Simulation summary

1. diamond cubic Si, Au-Na pair (Au$_{\mathrm{Si}}$–Na$_{\mathrm{i}}$), charge -1, spin 1/2, about C1 symmetry, nucleus: Na with 9 Si at 2.52 to 2.78 Å and 1 Au at 2.57 Å, part of the defect, 2.77 Å from the atom with the most spin: DD-PBE0 on HSE06 geometries (remark: the isotropic part lacks core polarization) ²³Na isotropic hyperfine coupling constant -1.99 MHz, axial component (A∥ − A$_{iso}$)/2 of the sodium-23 hyperfine tensor 1.37 MHz
2. B1 MgO, N-Na pair (NO–NaMg), charge +3, spin 1/2, about C1 symmetry, nucleus: Na with 5 O at 2.13 to 2.27 Å and 1 N at 2.31 Å, part of the defect, 2.31 Å from the atom with the most spin: r2SCAN on HSE06 geometries (remark: the isotropic part lacks core polarization) ²³Na isotropic hyperfine coupling constant -4.48 MHz, axial component (A∥ − A$_{iso}$)/2 of the sodium-23 hyperfine tensor 0.59 MHz